Computed values

α-cristobalite SiO2(101) with 2.4 OSiMe3 and 2.4 OH per nm², C atom (in a molecule with no bond to the surface; bonded to H, 2 C and Zr; one of 5 alike) of intact adsorbed ZrCp(NMe2)3, coverage 0.61 per nm² by PBEsol ΔSCF on r2SCAN+rVV10 geometries (remark: its lab check passed, but had no case like this; one of several forms of this termination) → C 1s BE (vs. E_vac of the adsorbate-free surface, one-point calibration to experiment) 289.14 eV
reaction Ir(C2H4)2(Cp)* + H* → Ir(C2H4)2* + CpH* on Si-terminated IrSi(011) (axes b < a < c) by rev-vdW-DF2 (remark: this method missed its lab check; the path may rise further; the barrier may be far too high, as the path may not begin at the reactant's lowest pose; only an estimate, as no saddle converged) → transition-state energy relative to the separately adsorbed reactants 1.67 eV
gaseous ScEt2(OH), name: diethyl(hydroxo)scandium by ωB97X-D3(BJ) → Sc(center)–C(ligand) distance 2.170 Å, r(Sc-O) 1.879 Å, C–Sc–C interatomic angle 118 degrees, θ_min(C–Sc–O) 119 degrees, θ_max(C–Sc–O) 120 degrees
ZrCpCl3 adsorbed on Si-terminated ZrSi2(021) (axes c < a < b) by detailed balance with unit sticking on optB88-vdW//rev-vdW-DF2 (remark: the same calculation in rev-vdW-DF2 missed its lab check on binding energies) → common logarithm of the desorption rate coefficient k_des in s⁻¹ at 200 °C 2.1, common logarithm of the desorption rate coefficient k_des in s⁻¹ at 300 °C 4.8, common logarithm of the desorption rate coefficient k_des in s⁻¹ at 400 °C 6.7
amorphous oxide of Ga and Zn in the atomic ratio 5:1, Ga atom (neighbours O at 1.81, 1.82, 1.83 and 1.89 Å; nearest metal Ga at 3.14 Å; 2.42 Å from the defect) at interstitial H (charge +1; as a hydroxyl; nearest metals Ga at 2.4 Å, Ga at 2.4 Å, Ga at 2.8 Å, Ga at 3.0 Å and Ga at 3.1 Å) by LAK ΔSCF on r2SCAN geometries (remark: not checked against measurements; a learned potential made the glass; without the cell's charged background, about 0.2 eV higher per unit of positive charge) → Ga 2p BE shift vs. mean Ga BE of the defect-free film 0.20 eV
amorphous Ga-Zn oxide (Ga:Zn = 1:1), O atom (bonded to 1 Ga and 3 Zn; 3.03 Å from the defect) at an O vacancy (charge 0; the missing O was bonded to 2 Ga and 2 Zn; nearest metals Ga at 1.2 Å, Ga at 1.6 Å, Zn at 2.4 Å, Zn at 2.4 Å and Zn at 3.4 Å) by HSE06 on r2SCAN geometries (remark: such values missed their lab check; a learned potential made the glass) → NQCC C_Q for ¹⁷O -2.67 MHz
N vacancy with 2 F atoms added near the interface between SiO2 and GaN(1-100), 0.5 Å into the GaN from interface 1 by HISS (remark: one site in one model; the defect moves or rebonds away from this site; includes a wider rearrangement of the stack; not checked against measurements) → passivation reaction energy relative to F2 molecules, with the Fermi level at GaN midgap (negative if exothermic) -8.53 eV, passivation reaction energy (negative if exothermic) from 2 HF, releasing H2 (Fermi level at mid-gap of GaN) -2.45 eV
corundum (aluminium oxide), substitutional copper on the aluminum site (CuAl), net spin 1 μB at charge +1 and 2 μB at charge 0 by HSE06 → ΔQ in the one-dimensional configuration coordinate diagram (+1/0) 1.04 amu^½ Å, max. atomic displacement, +1/0 0.08 Å
N2H4* dissociation to NH2NH* and H* on the PhEt-covered Ru(10-15) surface (1.8 PhEt/nm²), 1.69 nm² cell, PhEt: ethylbenzene by harmonic transition-state theory on rev-vdW-DF2 (remark: this method missed its lab check on clean surfaces' barriers; any barrier to entering the layer is left out) → log10 of the reactive sticking coefficient at 300 °C, neglecting site blocking by the layer 0.0
(001)-oriented anatase TiO2 after surface hydroxylation (4.7 × 10¹⁴ terminal OH groups/cm²), Cl atom (bonded to Zr, and to Ti of the surface; one of 3 alike) of intact adsorbed ZrCl4, coverage 0.78 per nm² by PBEsol ΔSCF on r2SCAN+rVV10 geometries (remark: its lab check passed, but had no case like this; the real surface's full reconstruction is left out) → Cl 2p3/2 BE (vs. E_vac of the adsorbate-free surface, one-point calibration to experiment) 204.03 eV
substitutional I at the Ti site 3.1 Å below the Si/Ti-terminated TiSi(210) surface, axes b < c < a, I relaxes off the site by r2SCAN+rVV10 on rescaled rev-vdW-DF2 geometries (remark: the same calculation in rev-vdW-DF2 missed its lab check on pure metals; metastable, as a structure with a displaced host atom lies lower) → I_Ti defect formation energy with chemical potentials fixed by gas-phase HI minus ½ H2 for I and the elemental solid for Ti 5.76 eV, solute segregation energy (zero at the corresponding site 5.1 Å deep, negative where this site is more stable) -1.14 eV
N-decorated V_O near the interface between the (100) face of orthorhombic HfO2 and amorphous SiO2, 0.3 Å into the orthorhombic HfO2 from interface 1 by HSE06 (remark: one site in one model; not checked against measurements) → detachment energy of nitrogen as a free atom, with the charge state staying at 0 5.08 eV, detachment energy of nitrogen as a free atom, with the charge state staying at -1 7.95 eV, binding energy (positive if bound) relative to a free N atom (Fermi level at mid-gap of orthorhombic HfO2) 4.41 eV, binding energy (positive if bound) relative to a free N atom (Fermi level at the CBM of orthorhombic HfO2) 7.05 eV
clean β-Ga2O3(010) surface, surface Ga atom (bonded to 3 O, and to O of the adsorbate; 0.2 Å below the adsorbate-free surface's top heavy atom) beside intact adsorbed MoO2Cl2, coverage 0.73 per nm² by HSE06 ΔSCF on r2SCAN+rVV10 geometries (remark: its lab check passed, but had no case like this; the surface is metastable, as it has a lower form; at best metastable, as a reacted form is lower) → Ga 2p3/2 chemical shift referenced to the substrate's own Ga 2p3/2 line -0.43 eV
m-hafnium dioxide, silicon-scandium pair (SiHf–ScHf), in its lowest form at each charge by HSE06 (remark: the supercell may bias an open shell's anisotropy; not checked against measurements) → change in defect formation energy at -1.5% volumetric strain under hydrostatic deformation, charge state -2, Fermi level at the VBM 110 meV, change in defect formation energy at +1.5% volumetric strain under hydrostatic deformation, charge state -2, Fermi level at the VBM -80 meV, E_form(ε_biax = -2%) − E_form(ε_biax = 0), (001) plane, q = -2, EF = EV 161 meV, E_form(ε_biax = +2%) − E_form(ε_biax = 0), (001) plane, q = -2, EF = EV -200 meV, ΔE^f (q = -2, EF = Ev, σ ∥ [100], ε = -1%) 120 meV, ΔE^f (q = -2, EF = Ev, σ ∥ [100], ε = +1%) -121 meV
polar Pca2₁ orthorhombic Hf0.5Zr0.5O2, clamped to the polar phase's (011) plane at -3% biaxial strain, in its own lowest orientation, one quasi-random Hf16Zr16O64 cell by r2SCAN+rVV10 → V per cation 32.46 Å³, in-plane film stress, averaged over the two in-plane directions (tensile > 0) -12.2 GPa
amorphous oxide of Ga and Zn in the atomic ratio 1:2, O atom (neighbours Zn at 1.81 Å (which has 3 O), Ga at 1.86 Å (4 O), Zn at 1.99 Å (4 O); 2.44 Å from the defect) at an O vacancy (charge +2; the missing O was bonded to 1 Ga and 3 Zn; nearest metals Ga at 2.1 Å, Zn at 2.4 Å, Zn at 2.4 Å, Zn at 2.6 Å and Zn at 3.3 Å), 1 eV broadening, energy scale calibrated to ZnO's measured peak by r2SCAN with a full core hole (remark: not checked against measurements; a learned potential made the glass; includes a lasting rearrangement of the glass) → X-ray absorption cross-section σ at O K-edge peak 1 of 3 1.01 Mb, absolute height of the 2nd of 3 peaks in the oxygen K-edge absorption spectrum 0.42 Mb, maximum cross-section of the 3rd of 3 peaks in the O K-edge absorption spectrum 0.34 Mb
free-standing (101) slab of tetragonal (P42/nmc) ZrO2 with 6 cation layers, indexed on a 3.6 × 3.6 × 5.2 Å cell, with 2 H2O taken up on each face, doped with 2 Y for Zr and 1 O vacancy per 45 Å² cell, dopants in the outermost cation layer by LDA on r2SCAN+rVV10 geometries (remark: not checked against measurements; sensitive to the arrangement of H) → dopant-induced shift in the vacuum-level step ΔE_vac (dopant side minus far side) -1.13 eV
the reaction Ru(C6H6)(chd)* → Ru(C6H6)* + chd* on Al-terminated RuAl(100) precovered with 1.2 chd per nm², 1.61 nm² cell, chd: 1,3-cyclohexadiene by harmonic transition-state theory on optB88-vdW//rev-vdW-DF2 (remark: the same calculation in rev-vdW-DF2 missed its lab check on clean surfaces' barriers; no saddle, and the path may rise further; may be too fast, as any rise to the separated fragments isn't counted) → log10(kf/s⁻¹) at 200 °C -19.0, log10(kf/s⁻¹) at 300 °C -13.6, log10(kf/s⁻¹) at 400 °C -9.8, log10 of the reactive sticking coefficient at 300 °C, neglecting site blocking by the layer -23.0
vanadium mononitride (VN) in Fm-3m, in tension along [111], other stresses relaxed by r2SCAN (remark: in r2SCAN the structure is unstable, or nearly so, even before it's strained) → strain energy at 15% tensile strain 176.2 meV per atom, strain energy at 17.5% tensile strain 234.3 meV per atom, strain energy at 20% tensile strain 301.6 meV per atom, strain energy at 22.5% tensile strain 378.1 meV per atom, strain energy at 25% tensile strain 463.3 meV per atom, strain energy at 27.5% tensile strain 556.1 meV per atom
a single Ag adatom on Cu(110) under 1.5% of biaxial compression by transition-state theory on PBEsol with r2SCAN+rVV10's prefactor (remark: not checked against measurements) → k_hop per path along the easiest direction (T = 25 °C) 1.3e+07 s⁻¹, k_hop per path along the easiest direction (T = 100 °C) 1.4e+08 s⁻¹, k_hop per path along the easiest direction (T = 250 °C) 2.1e+09 s⁻¹, k_hop per path along the easiest direction (T = 400 °C) 9.3e+09 s⁻¹
perovskite SrZrO3 with 1 Mg for Zr and 2 Ta for Zr in 8 formula units, lowest arrangement found, stress-free, space group P-1, pseudocubic axes a ≤ b ≤ c by PBEsol (remark: the same calculation in r2SCAN+rVV10 missed its lab check) → a-axis soft-mode frequency 86 cm⁻¹, soft-mode wavenumber along b 138 cm⁻¹, soft-mode frequency along the c axis 136 cm⁻¹, Δε_soft/ε_ion along a 0.11, fractional soft-mode contribution to ε_ion along b 0.12, Δε_soft/ε_ion along c 0.17
amorphous oxide of Ga and Zn in the atomic ratio 2:1, O atom (bonded to 3 Ga; 3.81 Å from the defect) at an O vacancy (charge +2; the missing O was bonded to 2 Ga and 1 Zn; nearest metals Zn at 2.6 Å, Zn at 3.0 Å, Ga at 3.1 Å, Ga at 3.2 Å and Ga at 3.6 Å) by LAK on r2SCAN geometries (remark: such values missed their lab check; a learned potential made the glass) → NQCC C_Q for ¹⁷O 4.83 MHz
the aqueous cleavage of the Si-C bond of SiF3-CH2OH (a cluster model of a low-k film, as made or after a plasma) by HF, 3 further explicit waters, etchant at 1 mol/L, associative path by r2SCAN-D4/SMD//B3LYP-D4 (remark: this method missed its lab check) → ΔG of the reactant complex vs. separated reactants (25 °C) 18.7 kJ mol⁻¹, Gibbs free energy of the first transition state (Si-F bond formation and 2 H transfers) relative to the separated reactants at 25 °C 21.4 kJ mol⁻¹, G(adduct intermediate) − G(separated reactants) at 25 °C -12.7 kJ mol⁻¹, Gibbs energy of the second transition state relative to the separated reactants (Si-O forms, Si-C breaks and 3 H transfers, 25 °C) 100.2 kJ/mol, relative Gibbs energy of the post-reaction complex (25 °C, separated reactants as zero) -121.8 kJ mol⁻¹
diamond cubic Si in Fd-3m, Sb on Si's site next to Zn on Si's site, in its lowest form at each charge by DD-r2SCAN → relaxation volume ΔV_rel of the 0 charge state 13.1 Å³, lowest (most negative or least positive) strain derivative of the formation energy among defect orientations, (001) biaxial tension, q = 0 -125 meV/%, biaxial strain coefficient of the defect formation energy ((001) plane, tensile positive), highest value over all orientations, charge state 0 -91 meV/%, strain derivative of the defect formation energy for uniaxial stress along [110] (tensile strain positive), charge state 0, minimum over defect orientations -81 meV/%, maximum ∂E_form/∂ε over orientations, uniaxial tension along [110] with lateral relaxation, charge state 0 -18 meV/%
acid hydrolysis of the In–P bond in the InP cluster model In(OH)2(H2O)-PH2 by aqueous H3O⁺, 6 further explicit waters, etchant at 1 mol/L, hydrolysis by ωB97M-V/C-PCM//B3LYP-D4 (remark: this method missed its lab check; the metal has fewer neighbors than in many solids, so may react far more easily than its film; the metal may hold too few waters; ωB97M-V's barriers on metals are below measured ones) → ΔG‡(25 °C, largest rise from reactants or any earlier minimum) 94.8 kJ mol⁻¹, log₁₀(k_TST/s⁻¹) per bond (25 °C, [etchant] = 1 M) -3.8
polar orthorhombic Hf0.5Zr0.5O2 whose cation sites are 6.25% Al and 3.12% Ti, with 1.56% of the O sites vacant to compensate, stress-free, one quasi-random Zr15Hf14Al2TiO63 cell by LDA (remark: not checked against measurements; uncertain, as one strain is very soft) → bulk modulus (Voigt–Reuss–Hill average) 220 GPa, VRH shear modulus 97 GPa
interstitial-type O defect near the boundary of non-crystalline Al2O3 on non-crystalline InGaZn4O7, 0.1 Å into the amorphous Al2O3 from interface 1, bonded to 2 O at charge +2, bonded to 2 Al + 3 Zn at charge -2 by HSE06 (remark: one site in one model) → net magnetic moment (spin only) in charge state 0 0.00 μB, minimum bond length at the O atom (O–O bond), charge state 0 1.469 Å, intrinsic atomic orbital (IAO) partial charge of O in charge state 0 -0.53 e
amorphous In-Ga-Zn-O (In:Ga:Zn = 2:3:1), In atom (neighbours O at 2.08, 2.10, 2.13, 2.19 and 2.31 Å; nearest metal Ga at 3.03 Å; 5.51 Å from the defect) at an O vacancy holding one H (charge 0; as H on metal; the missing O was bonded to 1 In and 2 Ga; nearest metals Ga at 1.8 Å, Ga at 2.0 Å, In at 2.5 Å, In at 2.6 Å and Ga at 3.5 Å) by r2SCAN (remark: not checked against measurements; a learned potential made the glass; it may ionize in a larger cell; this method's Ga and In couplings were 30 to 70% too small in two measured radicals; the isotropic part lacks core polarization; this form is never the stable one in HSE06) → ¹¹⁵In Fermi contact hyperfine coupling 356 MHz, smallest-magnitude principal value of the ¹¹⁵In hyperfine tensor 354 MHz, ¹¹⁵In A-tensor principal value (middle by absolute value) 354 MHz, largest-magnitude principal value of the ¹¹⁵In hyperfine tensor 360 MHz
(10-10)-oriented β-Si3N4 covered by NH2 and NH species at respective areal densities of 4.5 and 4.5 per nm², etch step (*N)3Si(NH2) + HF(g) + H2O(g) → (*N)3SiF + H2O(g) + NH3(g) (HF replacing NH2, with H2O as the proton's relay), 1.32 nm² cell by HSE06-D3(BJ)//r2SCAN+rVV10 (remark: not checked against measurements; a proton is already shared or passed in the adsorbed state) → ΔE_ads of the co-adsorbed reactant pair (negative if favorable) -1.70 eV
zinc blende indium(III) phosphide, hydrogen-hydrogen pair (H_i–H_i), charge 0, D2d symmetry, local vibrational mode: the highest of 3, mainly a stretch of H-H by r2SCAN → harmonic vibrational frequency 4164 cm⁻¹, harmonic wavenumber for a supercell of 64 lattice sites with single-k-point sampling 4183 cm⁻¹, harmonic frequency with both H atoms of the defect replaced by D 2945 cm⁻¹
zinc blende Zn0.67Mg0.33O with Y on 12.5% of the cation sites and compensating vacancies on 6.25% of the cation sites, stress-free, one quasi-random Zn23Mg16Y6O48 cell by HSE06 on r2SCAN+rVV10 geometries (remark: not checked against measurements) → valence band offset relative to the wurtzite phase (anion-aligned) 0.01 eV, ΔEc relative to wurtzite (anion-aligned) -0.07 eV
vanadium monocarbide (VC) in Fm-3m, in tension along [111], other stresses relaxed by r2SCAN (remark: run without spin, though a magnetic state lies lower at the highest stress; past the first instability in r2SCAN) → true tensile stress at 10% strain 46.1 GPa, true tensile stress at 12.5% strain 55.2 GPa, true tensile stress at 15% strain 63.2 GPa, true tensile stress at 17.5% strain 69.7 GPa, true tensile stress at 20% strain 74.3 GPa, true tensile stress at 22.5% strain 77.5 GPa